DFT results

perovskite potassium zinc trifluoride (Pm-3m) by DFT-PBEsol → lowest optical phonon at the zone centre (negative if imaginary) 120.2 cm⁻¹, mean electronic relative permittivity 2.404, long-wavelength refractive index (mean over directions) 1.550, birefringence (extraordinary less ordinary index) 0.000 [experimental value: electronic permittivity 2.34 (cubic perovskite), refractive index 1.53 (at 589 nm)]
HgTe (P3221) by DFT-PBE → lowest optical phonon at the zone centre (negative if imaginary) 16.85 cm⁻¹
zinc-blende ZnS (F-43m), +2.4% uniaxial strain along [111], other dimensions held by DFT-PBEsol → lowest optical phonon at the zone centre (negative if imaginary) 263.5 cm⁻¹, mean electronic relative permittivity 6.086, long-wavelength refractive index (mean over directions) 2.467 [experimental value: unstrained ZnS (cubic, F-43m): electronic permittivity 5.13, refractive index 2.35 (at 633 nm, bulk)]
PdNi3 (Pmmm) by DFT-PBE → lowest optical phonon at the zone centre (negative if imaginary) 117.5 cm⁻¹
Al2NP (R3m), ε_biax = -1.5% in the (0001) plane by DFT (LDA) → lowest optical phonon at the zone centre (negative if imaginary) 147.9 cm⁻¹
BiCuSeO (P4/nmm), at 10 GPa by DFT (r2SCAN) → lowest optical phonon at the zone centre (negative if imaginary) 60.93 cm⁻¹
PbSi3C4 (P3m1), +0.75% uniaxial strain along [11-20] by MACE-MPA-0 (machine-learned potential) → lowest optical phonon at the zone centre (negative if imaginary) 90.36 cm⁻¹
TiMoAlC (P-3m1), ε_biax = +3% in the (0001) plane by r2SCAN+rVV10 → lowest optical phonon at the zone centre (negative if imaginary) 95.77 cm⁻¹
galena (lead monosulfide), +2.4% strain applied along the [001] axis by DFT (r2SCAN) → lowest optical phonon at the zone centre (negative if imaginary) -43.91 cm⁻¹
beta-tin elemental silicon by GFN1-xTB (tight binding) → lowest optical phonon at the zone centre (negative if imaginary) 129.4 cm⁻¹
boron nitride, atomically thin sheet, uniaxially strained by +2.4% along a shortest lattice vector, transverse dimensions unchanged by DFT (LDA) → lowest optical phonon at the zone centre (negative if imaginary) 824.4 cm⁻¹
HgBeS2 (P3m1) by DFT-PBEsol → lowest optical phonon at the zone centre (negative if imaginary) 58.10 cm⁻¹
Heusler Ni2FeSi (Fm-3m) by DFT-PBE → lowest optical phonon at the zone centre (negative if imaginary) 156.9 cm⁻¹
SnMoS2Se2 (P-6m2) by DFT (LDA) → lowest optical phonon at the zone centre (negative if imaginary) 35.12 cm⁻¹
Ba2LaSbO6 (R-3), -2% biaxial strain in the (0001) plane by PET-OMat-S (machine-learned potential) → lowest optical phonon at the zone centre (negative if imaginary) -56.45 cm⁻¹
ScInN2 (R-3m), at 8 GPa by DFT (r2SCAN) → lowest optical phonon at the zone centre (negative if imaginary) 153.3 cm⁻¹, mean electronic relative permittivity 7.935, long-wavelength refractive index (mean over directions) 2.817, birefringence (extraordinary less ordinary index) -0.083